crystal  symmetry  case  functional  remark  result
MgIn<sub>3</sub>  Pm-3m, no. 221  (001) top surface, current along [100], single crystal with fully diffuse surfaces  r²SCAN + a Boltzmann size-effect model  not checked against measurements; its bulk resistivity comes from a calculation that missed its lab check  line resistivity at 295 K (5 nm CD, aspect ratio 1) 27.5 μΩ-cm; line resistivity at 295 K (10 nm CD, aspect ratio 1) 17.5 μΩ-cm; line resistivity at 295 K (20 nm CD, aspect ratio 1) 12.5 μΩ-cm
CaRh2Ge2  I4/mmm  (100) top surface, current in that plane and perpendicular to [010], single crystal with fully diffuse surfaces  r²SCAN + a Boltzmann size-effect model  not checked against measurements; its bulk resistivity comes from a calculation that missed its lab check  line resistivity at 295 K (5 nm CD, aspect ratio 1) 30.6 μΩ-cm; line resistivity at 295 K (10 nm CD, aspect ratio 1) 19.7 μΩ-cm; line resistivity at 295 K (20 nm CD, aspect ratio 1) 14.1 μΩ-cm
palladosilicide (dipalladium silicide)  -  averaged over orientations, single crystal with fully diffuse surfaces  RPBE + a Boltzmann size-effect model  not checked against measurements; its bulk resistivity comes from a calculation that missed its lab check; the phonons aren't converged  line resistivity at 295 K (5 nm CD, aspect ratio 1) 63.1 μΩ-cm; line resistivity at 295 K (10 nm CD, aspect ratio 1) 43.5 μΩ-cm; line resistivity at 295 K (20 nm CD, aspect ratio 1) 33.7 μΩ-cm; line resistivity at 295 K (50 nm CD, aspect ratio 1) 28.1 μΩ-cm
W (wolfram)  -  (110) top surface, current along [1-11], single crystal with fully diffuse surfaces  r²SCAN + a Boltzmann size-effect model  not checked against measurements  line resistivity at 295 K (5 nm CD, aspect ratio 1) 14.2 μΩ-cm; line resistivity at 295 K (10 nm CD, aspect ratio 1) 10.0 μΩ-cm; line resistivity at 295 K (20 nm CD, aspect ratio 1) 7.67 μΩ-cm
gamma2′-AuCd  -  averaged over orientations, single crystal with fully diffuse surfaces  r²SCAN + a Boltzmann size-effect model  not checked against measurements; its bulk resistivity comes from a calculation that missed its lab check  line resistivity at 295 K (5 nm CD, aspect ratio 1) 25.8 μΩ-cm; line resistivity at 295 K (10 nm CD, aspect ratio 1) 16.7 μΩ-cm; line resistivity at 295 K (20 nm CD, aspect ratio 1) 12.0 μΩ-cm; line resistivity at 295 K (50 nm CD, aspect ratio 1) 9.33 μΩ-cm
CaPd<sub>5</sub>  P6/mmm, no. 191  (10-10) top surface, current in that plane and perpendicular to [0001], single crystal with fully diffuse surfaces  r²SCAN + a Boltzmann size-effect model  not checked against measurements; its bulk resistivity comes from a calculation that missed its lab check  line resistivity at 295 K (5 nm CD, aspect ratio 1) 43.0 μΩ-cm; line resistivity at 295 K (10 nm CD, aspect ratio 1) 32.4 μΩ-cm; line resistivity at 295 K (20 nm CD, aspect ratio 1) 26.9 μΩ-cm
LaPd  Cmcm, no. 63  (101) top surface, current in that plane and perpendicular to [10-1], single crystal with fully diffuse surfaces  r²SCAN + a Boltzmann size-effect model  not checked against measurements; its bulk resistivity comes from a calculation that missed its lab check  line resistivity at 295 K (5 nm CD, aspect ratio 1) 70.3 μΩ-cm; line resistivity at 295 K (10 nm CD, aspect ratio 1) 49.3 μΩ-cm; line resistivity at 295 K (20 nm CD, aspect ratio 1) 39.3 μΩ-cm
Mg (magnesium metal)  I4/mmm, no. 139  (100) top surface, current along [001], single crystal with fully diffuse surfaces  r²SCAN + a Boltzmann size-effect model  not checked against measurements; in this method it relaxed into a higher symmetry; the lattice has imaginary phonons at 295 K in one or more functionals  line resistivity at 295 K (5 nm CD, aspect ratio 1) 21.2 μΩ-cm; line resistivity at 295 K (10 nm CD, aspect ratio 1) 12.2 μΩ-cm; line resistivity at 295 K (20 nm CD, aspect ratio 1) 7.65 μΩ-cm
WAlB (tungsten aluminium boride)  Cmcm, no. 63  (100) top surface, current in that plane and perpendicular to [001], single crystal with fully diffuse surfaces  r²SCAN + a Boltzmann size-effect model  not checked against measurements; its bulk resistivity comes from a calculation that missed its lab check  line resistivity at 295 K (5 nm CD, aspect ratio 1) 198 μΩ-cm; line resistivity at 295 K (10 nm CD, aspect ratio 1) 127 μΩ-cm; line resistivity at 295 K (20 nm CD, aspect ratio 1) 90.7 μΩ-cm
Mg<sub>2</sub>Ni<sub>3</sub>P  R-3m, no. 166  (10-11) top surface, current in that plane and perpendicular to [01-1-1], single crystal with fully diffuse surfaces  r²SCAN + a Boltzmann size-effect model  not checked against measurements; its bulk resistivity comes from a calculation that missed its lab check  line resistivity at 295 K (5 nm CD, aspect ratio 1) 49.6 μΩ-cm; line resistivity at 295 K (10 nm CD, aspect ratio 1) 35.1 μΩ-cm; line resistivity at 295 K (20 nm CD, aspect ratio 1) 27.9 μΩ-cm
rock-salt TaC  Fm-3m  (001) top surface, current along [110], single crystal with fully diffuse surfaces  r²SCAN + a Boltzmann size-effect model  not checked against measurements; its bulk resistivity comes from a calculation that missed its lab check; the phonons aren't converged  line resistivity at 295 K (5 nm CD, aspect ratio 1) 34.6 μΩ-cm; line resistivity at 295 K (10 nm CD, aspect ratio 1) 27.3 μΩ-cm; line resistivity at 295 K (20 nm CD, aspect ratio 1) 23.9 μΩ-cm
LiPd<sub>2</sub>Sn  Fm-3m, no. 225  averaged over orientations, single crystal with fully diffuse surfaces  r²SCAN + spin-orbit coupling + a Boltzmann size-effect model  not checked against measurements; its bulk resistivity comes from a calculation that missed its lab check; the phonons aren't converged; the lattice has imaginary phonons at 295 K in one or more functionals  line resistivity at 295 K (5 nm CD, aspect ratio 1) 26.5 μΩ-cm; line resistivity at 295 K (10 nm CD, aspect ratio 1) 18.0 μΩ-cm; line resistivity at 295 K (20 nm CD, aspect ratio 1) 13.6 μΩ-cm; line resistivity at 295 K (50 nm CD, aspect ratio 1) 10.9 μΩ-cm
AlB2-type MgB2  P6/mmm  averaged over orientations, single crystal with fully diffuse surfaces  r²SCAN + a Boltzmann size-effect model  not checked against measurements; its bulk resistivity comes from a calculation that missed its lab check  line resistivity at 295 K (5 nm CD, aspect ratio 1) 25.4 μΩ-cm; line resistivity at 295 K (10 nm CD, aspect ratio 1) 16.0 μΩ-cm; line resistivity at 295 K (20 nm CD, aspect ratio 1) 11.1 μΩ-cm; line resistivity at 295 K (50 nm CD, aspect ratio 1) 8.11 μΩ-cm
C49 HfSi2  Cmcm  (101) top surface, current along [10-1], single crystal with fully diffuse surfaces  r²SCAN + a Boltzmann size-effect model  not checked against measurements; its bulk resistivity comes from a calculation that missed its lab check  line resistivity at 295 K (5 nm CD, aspect ratio 1) 39.1 μΩ-cm; line resistivity at 295 K (10 nm CD, aspect ratio 1) 26.0 μΩ-cm; line resistivity at 295 K (20 nm CD, aspect ratio 1) 19.3 μΩ-cm
NbPd2  Immm  (001) top surface, current along [100], single crystal with fully diffuse surfaces  r²SCAN + a Boltzmann size-effect model  not checked against measurements; its bulk resistivity comes from a calculation that missed its lab check  line resistivity at 295 K (5 nm CD, aspect ratio 1) 18.5 μΩ-cm; line resistivity at 295 K (10 nm CD, aspect ratio 1) 14.0 μΩ-cm; line resistivity at 295 K (20 nm CD, aspect ratio 1) 11.7 μΩ-cm
L12 lanthanum tristannide  -  (110) top surface, current in that plane and perpendicular to [001], single crystal with fully diffuse surfaces  r²SCAN + a Boltzmann size-effect model  not checked against measurements; its bulk resistivity comes from a calculation that missed its lab check; the lattice has imaginary phonons at 295 K in one or more functionals  line resistivity at 295 K (5 nm CD, aspect ratio 1) 44.4 μΩ-cm; line resistivity at 295 K (10 nm CD, aspect ratio 1) 35.3 μΩ-cm; line resistivity at 295 K (20 nm CD, aspect ratio 1) 30.9 μΩ-cm
HfNi<sub>2</sub>Si<sub>2</sub>  I4/mmm, no. 139  (110) top surface, current along [1-10], single crystal with fully diffuse surfaces  r²SCAN + a Boltzmann size-effect model  not checked against measurements; its bulk resistivity comes from a calculation that missed its lab check  line resistivity at 295 K (5 nm CD, aspect ratio 1) 34.7 μΩ-cm; line resistivity at 295 K (10 nm CD, aspect ratio 1) 25.7 μΩ-cm; line resistivity at 295 K (20 nm CD, aspect ratio 1) 20.6 μΩ-cm
D022 NbPd<sub>3</sub>  -  (001) top surface, current in that plane and perpendicular to [100], single crystal with fully diffuse surfaces  r²SCAN + a Boltzmann size-effect model  not checked against measurements; its bulk resistivity comes from a calculation that missed its lab check  line resistivity at 295 K (5 nm CD, aspect ratio 1) 29.8 μΩ-cm; line resistivity at 295 K (10 nm CD, aspect ratio 1) 21.0 μΩ-cm; line resistivity at 295 K (20 nm CD, aspect ratio 1) 16.2 μΩ-cm
MgCu<sub>4</sub>In  F-43m, no. 216  averaged over orientations, single crystal with fully diffuse surfaces  r²SCAN + spin-orbit coupling + a Boltzmann size-effect model  not checked against measurements; its bulk resistivity comes from a calculation that missed its lab check  line resistivity at 295 K (5 nm CD, aspect ratio 1) 26.6 μΩ-cm; line resistivity at 295 K (10 nm CD, aspect ratio 1) 17.6 μΩ-cm; line resistivity at 295 K (20 nm CD, aspect ratio 1) 13.1 μΩ-cm; line resistivity at 295 K (50 nm CD, aspect ratio 1) 10.5 μΩ-cm
VIr3  Pm-3m  averaged over orientations, single crystal with fully diffuse surfaces  PBEsol + a Boltzmann size-effect model  not checked against measurements; its bulk resistivity comes from a calculation that missed its lab check  line resistivity at 295 K (5 nm CD, aspect ratio 1) 31.5 μΩ-cm; line resistivity at 295 K (10 nm CD, aspect ratio 1) 21.3 μΩ-cm; line resistivity at 295 K (20 nm CD, aspect ratio 1) 16.1 μΩ-cm; line resistivity at 295 K (50 nm CD, aspect ratio 1) 13.0 μΩ-cm
CaCu5-type LaCu<sub>5</sub>  -  (10-10) top surface, current along [0001], single crystal with fully diffuse surfaces  r²SCAN + a Boltzmann size-effect model  not checked against measurements; its bulk resistivity comes from a calculation that missed its lab check; the phonons aren't converged  line resistivity at 295 K (5 nm CD, aspect ratio 1) 22.5 μΩ-cm; line resistivity at 295 K (10 nm CD, aspect ratio 1) 18.5 μΩ-cm; line resistivity at 295 K (20 nm CD, aspect ratio 1) 16.5 μΩ-cm
9R metallic lithium  R-3m, no. 166  (10-10) top surface, current in that plane and perpendicular to [-12-10], single crystal with fully diffuse surfaces  r²SCAN + a Boltzmann size-effect model  not checked against measurements  line resistivity at 295 K (5 nm CD, aspect ratio 1) 32.8 μΩ-cm; line resistivity at 295 K (10 nm CD, aspect ratio 1) 20.3 μΩ-cm; line resistivity at 295 K (20 nm CD, aspect ratio 1) 14.2 μΩ-cm
D022 TaPd3  I4/mmm  averaged over orientations, single crystal with fully diffuse surfaces  r²SCAN + a Boltzmann size-effect model  not checked against measurements; its bulk resistivity comes from a calculation that missed its lab check  line resistivity at 295 K (5 nm CD, aspect ratio 1) 40.5 μΩ-cm; line resistivity at 295 K (10 nm CD, aspect ratio 1) 25.2 μΩ-cm; line resistivity at 295 K (20 nm CD, aspect ratio 1) 17.4 μΩ-cm; line resistivity at 295 K (50 nm CD, aspect ratio 1) 12.7 μΩ-cm
MoPt2-type VNi<sub>2</sub>  -  (100) top surface, current in that plane and perpendicular to [010], single crystal with fully diffuse surfaces  r²SCAN + a Boltzmann size-effect model  not checked against measurements; its bulk resistivity comes from a calculation that missed its lab check  line resistivity at 295 K (5 nm CD, aspect ratio 1) 104 μΩ-cm; line resistivity at 295 K (10 nm CD, aspect ratio 1) 72.7 μΩ-cm; line resistivity at 295 K (20 nm CD, aspect ratio 1) 57.3 μΩ-cm
B2 RuGa  Pm-3m, no. 221  (111) top surface, current along [10-1], single crystal with fully diffuse surfaces  r²SCAN + a Boltzmann size-effect model  not checked against measurements; its bulk resistivity comes from a calculation that missed its lab check  line resistivity at 295 K (5 nm CD, aspect ratio 1) 22.1 μΩ-cm; line resistivity at 295 K (10 nm CD, aspect ratio 1) 16.0 μΩ-cm; line resistivity at 295 K (20 nm CD, aspect ratio 1) 13.0 μΩ-cm
SrNi<sub>2</sub>Ge  P6<sub>3</sub>/mmc, no. 194  averaged over orientations, single crystal with fully diffuse surfaces  r²SCAN + spin-orbit coupling + a Boltzmann size-effect model  not checked against measurements; its bulk resistivity comes from a calculation that missed its lab check  line resistivity at 295 K (5 nm CD, aspect ratio 1) 142 μΩ-cm; line resistivity at 295 K (10 nm CD, aspect ratio 1) 87.4 μΩ-cm; line resistivity at 295 K (20 nm CD, aspect ratio 1) 60.7 μΩ-cm; line resistivity at 295 K (50 nm CD, aspect ratio 1) 45.8 μΩ-cm
LiRhAl<sub>2</sub>  Fm-3m, no. 225  averaged over orientations, single crystal with fully diffuse surfaces  r²SCAN + a Boltzmann size-effect model  not checked against measurements; its bulk resistivity comes from a calculation that missed its lab check  line resistivity at 295 K (5 nm CD, aspect ratio 1) 24.9 μΩ-cm; line resistivity at 295 K (10 nm CD, aspect ratio 1) 16.6 μΩ-cm; line resistivity at 295 K (20 nm CD, aspect ratio 1) 12.4 μΩ-cm; line resistivity at 295 K (50 nm CD, aspect ratio 1) 10.0 μΩ-cm
C40 niobium disilicide  P6<sub>2</sub>22, no. 180  averaged over orientations, single crystal with fully diffuse surfaces  RPBE + a Boltzmann size-effect model  not checked against measurements; its bulk resistivity comes from a calculation that missed its lab check  line resistivity at 295 K (5 nm CD, aspect ratio 1) 79.5 μΩ-cm; line resistivity at 295 K (10 nm CD, aspect ratio 1) 58.1 μΩ-cm; line resistivity at 295 K (20 nm CD, aspect ratio 1) 47.4 μΩ-cm; line resistivity at 295 K (50 nm CD, aspect ratio 1) 41.1 μΩ-cm
L10 CuAu  P4/mmm, no. 123  (100) top surface, current in that plane and perpendicular to [010], single crystal with fully diffuse surfaces  RPBE + a Boltzmann size-effect model  not checked against measurements; its bulk resistivity comes from a calculation that missed its lab check; the lattice has imaginary phonons at 295 K in one or more functionals  line resistivity at 295 K (5 nm CD, aspect ratio 1) 24.6 μΩ-cm; line resistivity at 295 K (10 nm CD, aspect ratio 1) 14.0 μΩ-cm; line resistivity at 295 K (20 nm CD, aspect ratio 1) 8.69 μΩ-cm
fluorite-type PtAl2  Fm-3m  averaged over orientations, single crystal with fully diffuse surfaces  RPBE + a Boltzmann size-effect model  not checked against measurements; its bulk resistivity comes from a calculation that missed its lab check  line resistivity at 295 K (5 nm CD, aspect ratio 1) 23.6 μΩ-cm; line resistivity at 295 K (10 nm CD, aspect ratio 1) 15.4 μΩ-cm; line resistivity at 295 K (20 nm CD, aspect ratio 1) 11.2 μΩ-cm; line resistivity at 295 K (50 nm CD, aspect ratio 1) 8.70 μΩ-cm
beta′-CuZn  -  averaged over orientations, single crystal with fully diffuse surfaces  r²SCAN + a Boltzmann size-effect model  not checked against measurements; its bulk resistivity comes from a calculation that missed its lab check  line resistivity at 295 K (5 nm CD, aspect ratio 1) 17.8 μΩ-cm; line resistivity at 295 K (10 nm CD, aspect ratio 1) 10.8 μΩ-cm; line resistivity at 295 K (20 nm CD, aspect ratio 1) 7.27 μΩ-cm; line resistivity at 295 K (50 nm CD, aspect ratio 1) 5.14 μΩ-cm
Zr<sub>2</sub>Si (dizirconium silicide)  I4/mcm, no. 140  averaged over orientations, single crystal with fully diffuse surfaces  r²SCAN + a Boltzmann size-effect model  not checked against measurements; its bulk resistivity comes from a calculation that missed its lab check  line resistivity at 295 K (5 nm CD, aspect ratio 1) 72.7 μΩ-cm; line resistivity at 295 K (10 nm CD, aspect ratio 1) 48.5 μΩ-cm; line resistivity at 295 K (20 nm CD, aspect ratio 1) 36.2 μΩ-cm; line resistivity at 295 K (50 nm CD, aspect ratio 1) 29.1 μΩ-cm